Computed values

Calculations on YScAl₂O₆ (space group #155) with AM05 (remark: doubtful: the cell and its end members may not have kept one structure) yield an energy relative to the composition-weighted average of YAlO₃ and ScAlO₃ in their R3̄c forms of 14.15 meV atom⁻¹.